When Y₂MgSe₄ spinel is calculated with r²SCAN+rVV10, the bulk modulus K is 58 GPa. When YbPdCu₄ (No. 216) is calculated with r2SCAN, the electric field gradient Vzz at Yb is 0.00 ×10²¹ V/m², the electric field gradient Vzz at Pd is 0.00 ×10²¹ V/m², the electric field gradient Vzz at Cu is -3.45 ×10²¹ V/m², the (Vxx − Vyy)/Vzz at the Cu site is 0.00, the magnitude of the Cu quadrupole coupling constant is 18.3 MHz and the highest ν_NQR(Cu) is 9.17 MHz. We ran r2SCAN on Sb₂(PO₄)₃ (No. 148) and found that its bulk-to-shear modulus ratio is 1.39, its vl is 5.37 km s⁻¹, its transverse speed of sound is 3.26 km s⁻¹, its average acoustic velocity is 3.60 km s⁻¹, its θD is 450 K and its κph,min is 1.2 W m-1 K-1. We ran r2SCAN on AgRuO₄ (No. 2) and found that its hull distance is 49 meV per atom, its atomization energy per atom is 4.05 eV atom⁻¹ and its theoretical density is 6.00 g/cc. We ran r2SCAN on Ca2BiF (P4/nmm) and found that its bulk modulus K is 48 GPa. We ran r2SCAN on Sr4RhTaO8 (Cmmm) and found that its m*_DOS (electrons) is 1.6 m_e, its effective density of states for electrons at T = 300 K is 5e+19 cm⁻³, its energy separation between the two lowest conduction bands is 0.60 eV, its effective mass of a hole (m*h) is 2.0 m_e, its hole DOS effective mass is 4.4 m_e and its VB effective density of states at 300 K is 2.3e+20 cm⁻³. We ran HSE06 on AcAgHg₂F₈ (No. 119) and found that its calculated E_gap is 2.51 eV. When MgHfAuIn (No. 99) is calculated with r2SCAN, the ρλ product along the least favorable axis is 14.2 ×10⁻¹⁶ Ω m².